Formula  Symmetry  Functional  Calculated band gap [eV]
tetragonal TiCu$_{8}$  I4/mmm  HSEsol  0.00